1. Zr3O [Imma]: r2SCAN theoretical energy gap 0.0 eV
2. Na8GdGa6Ge5O24(CH4)(BH4) [P2]: r2SCAN (remark: the magnetic order is undecided) net spin moment 0.1 μB per atom
3. Ba16TiOsW6O40 [Cm], (100) surface: r2SCAN surface energy σ 0.6 J/m2
4. Pt9Al [P-62m]: PBEsol net spin moment 0.0 μB per atom
5. Li13Zn11N12 [P1]: r2SCAN net spin moment 0.0 μB per atom
6. Ga2Ge2O7 [Fd-3m]: PBEsol average volume per atom 10 Å3/atom
7. BiO2 [C2/c]: r²SCAN+D4 ΔHf -1.2 eV per atom
8. Cu2CdSnTe2Se2 [Fmm2]: HSE06 with spin-orbit coupling theoretical energy gap 0.4 eV
9. BiGaS3 [Cm]: r²SCAN+rVV10 density 5.00 g/cm³, cohesive energy 3.56 eV per atom
10. Li2PaI6 [Pnma]: r²SCAN+rVV10 (remark: the magnetic order is undecided) maximum local moment m_max 1.03 Bohr magnetons, magnetic polarization J 0.04 T, energy advantage of parallel spin alignment over the best alternative arrangement 0.0 meV per magnetic atom
11. Zr8ZnAl5 [Cmmm], (111) surface: r2SCAN surface energy σ 1.9 J/m2
12. Ni5Sb4O15 [P21]: HSE06 ΔHf -1.4 eV per atom
13. Ti2SiC [P63/mmc], (10-10) surface: r²SCAN+rVV10 surface energy σ 2.2 J/m2
14. Rb4Li4Cu2Ga2Se5S3 [C2], (12-1) surface: r2SCAN surface energy σ 0.4 J/m2
15. Ti9CdTlB16 [P3m1]: r2SCAN area-weighted mean surface energy from the Wulff construction 1.05 J/m2, percentage of total facet area from the dominant form in the equilibrium morphology 77 %, equilibrium crystal shape (ECS) flatness 7.14, degree of elongation of the equilibrium particle shape 1, equilibrium morphology sphericity 0.53, E_form (5 nm NP) -0.826 eV per atom
16. CaPrGe3 [Cmcm], (170) surface: r2SCAN surface energy σ 0.7 J/m2
17. KNa(HNO3)4(NO3)2 [P1]: r²SCAN+D3 density 2.07 g/cm³, energy above the convex hull of competing phases 15 meV per atom
18. ScTaB3H [R-3m]: r2SCAN net spin moment 0.0 μB per atom
19. Ta2WB2 [P4/mbm], (211) surface: r2SCAN surface energy σ 3.6 J/m2
20. Zn2ScTi2TaO10 [Pbcm]: r2SCAN theoretical energy gap 2.9 eV
21. Cs3Li2GeAsP2 [P-1]: rev-vdW-DF2 density 4.12 g/cm³, energy above the convex hull of competing phases 2 meV per atom
22. GaSn3I5BrCl3 [P-3]: HSE06+D3 theoretical energy gap 2.6 eV
23. Zr19N20 [P-3m1], (0001) surface: r2SCAN workfunction 6.6 eV
24. TaMoFeCoSi2 [Pmn21], (120) surface: PET-MAD E_ads(N2, molecular) (MLIP energies and geometries) -0.89 eV
25. CoRuP2 [P21/m], (011) surface, spin polarisation off: r2SCAN workfunction 5.3 eV
26. Ti2Co2AlSi [P21/m], (201) surface: r2SCAN surface energy σ 2.2 J/m2
27. LaGe30MoTe32 [R3m]: HSE06 theoretical energy gap 0.0 eV
28. Tl2YScTe4 [R-3m]: r²SCAN+rVV10 ΔHf -1.2 eV per atom
29. Pb15NiS32 [I4]: HSEsol net spin moment 0.0 μB per atom
30. CoNi3Ga4 [Im-3m]: r2SCAN ΔHf -0.3 eV per atom
31. Be2GaPN4 [I-42m]: HSE06 HSE06 bulk modulus 233 GPa, shear modulus (HSE06) 173 GPa, elastic modulus E at the HSE06 level 415 GPa
32. LiMgCdAlTe4 [I-4]: r²SCAN+rVV10 ΔHf -0.8 eV per atom